Computed values

Calculations on an O atom (bonded to 2 In and 1 Zn; to 3 In and 1 Zn without the defect; 2.35 Å from the defect) at an O vacancy (charge +2; the missing O was bonded to 2 In and 2 Zn; nearest metals In at 2.0 Å, Zn at 2.2 Å, Zn at 2.3 Å, Ga at 3.4 Å and Ga at 3.8 Å) in reduced-density amorphous InGaZnO$_4$ (ρ = 5.24 g cm⁻³) with LAK on r²SCAN geometries (remark: such values missed their lab check; a learned potential made the glass; includes a lasting rearrangement of the glass) yield an electric quadrupole coupling constant C_Q of the O-17 nucleus of 3.38 MHz.